crystal & symmetry & system & theory & remark & result \\
\hline
Sc2InAl2N5 & R-3m & neutral N vacancy (next to 3 Al and 3 Sc), 40-atom cell & PBE & - & calculated widest band gap in the vicinity of the Fermi level 0.828 eV; calculated gap between the highest occupied and lowest unoccupied levels 0.000 eV \\
pyrite-type PtBi2 & Pa-3 & (001) surface, 6.8 Å film & PET-OMat-S (machine-learned potential) & - & γ_surf 0.46 J m⁻² \\
orthorhombic FeCoSeTe & #25 & 2D sheet, layer count 2 & LDA & doubtful & electronic DOS in a window of about ±0.2 eV centered on the Fermi energy 0.514 states/eV per atom \\
ordered Ta1.5Nb0.5CS2 & - & 2D sheet & rev-vdW-DF2 & doubtful & E_vac − E_F 5.69 eV \\
Hf5ZrN6 & P2/m & C substituting for N (site 1 of 4), 8.33% C & PBEsol & - & electronic DOS in a window of about ±0.4 eV centered on the Fermi energy 0.283 states/eV per atom \\
orthorhombic Ti2N & #70 & - & SCAN & - & electronic DOS in a window of about ±0.4 eV centered on the Fermi energy 0.441 states/eV per atom \\
tetragonal Ta5As4 & #87 & - & PBE & - & electronic DOS in a window of about ±0.2 eV centered on the Fermi energy 0.345 states/eV per atom \\
Mg2Zn3S5 & R3m & (11-20) surface, 7.7 Å film & PBEsol & - & electron affinity 3.40 eV \\
(010)-oriented orthorhombic CsBaI3 surface & #62 & film thickness 10.5 Å & WC & - & electron affinity 1.54 eV \\
RbNa2BO3 & Pmmn & - & HSEsol & - & calculated bandgap 4.48 eV \\
monoclinic BiSbSeTe2 & #8 & neutral Sb-on-Se antisite defect (Sb_{Se}) (6-fold site), 30-atom supercell, referenced to the pure elements & LAK & doubtful: it includes the strain energy of another functional's geometry & formation energy 1.40 eV \\
rhombohedral ScAlO3 & #161 & Pb replacing Al (Pb_{Al}), with 25% lead & r2SCAN & - & total magnetization of the cell 1 Bohr magnetons; largest local spin magnetic moment μ_spin 0.248 Bohr magnetons \\